Mn2FeZn [P4/mmm, #123] by DFT (PBEsol) => magnetic moment 1.48 μB per atom
AgCuF6 [P312, #149] by mTASK => magnetic moment 0.00 μB per atom
ε-Mn4N, +1.5% uniaxial strain along [001], other dimensions held by DFT-LDA => magnetic moment 2.24 μB per atom; vs expt.: unstrained Mn4N (Pm-3m): saturation moment per atom 0.234 μB (4.2 K, ferromagnetic component, neutron diffraction)
Mg2NiO3 [Immm], -1% uniaxial strain along [100] by r2SCAN meta-GGA => magnetic moment 0.00 μB per atom
VAu4 [C2/m, #12] by r2SCAN+SOC => magnetic moment 0.00 μB per atom; vs expt.: VAu4 (Ni4Mo type, I4/m): saturation moment per atom 0.184 μB
Fe3Mo3Pt2 [R32, #155] by DFT (PBEsol) => magnetic moment 0.40 μB per atom
1T-VSe2 by LDA (VWN) => magnetic moment 0.16 μB per atom
ReFe2Ni [P4/mmm], at 2.5 GPa by LDA (VWN) => magnetic moment 0.42 μB per atom
Co2CrTe4 [P-42m, #111] by rVV10 (remark: not the ground state) => magnetic moment 0.29 μB per atom
Fe3Co2Ni [P2/m, #10] by DFT-LDA => magnetic moment 1.93 μB per atom
W2Ti3C5 [P-6m2, #187] by r2SCAN meta-GGA => magnetic moment 0.07 μB per atom
GdCu2In [Fm-3m, #225] by DFT (PBEsol) => magnetic moment 1.77 μB per atom
CaCrMnP2 [I-4m2, #119], -3% biaxial strain in the (100) plane by SCAN+rVV10 => magnetic moment 0.71 μB per atom
Sr2Mn3As2O2 [I-4m2, #119], on the lattice of Ba2Mn3As2O2 by r2SCAN meta-GGA => magnetic moment 0.53 μB per atom
wolframite-type NiMoO4, +2% biaxial strain in the (010) plane by SCAN+rVV10 (remark: not the ground state) => magnetic moment 0.33 μB per atom
RhAu [Fddd, #70] by optB86b-vdW => magnetic moment 0.39 μB per atom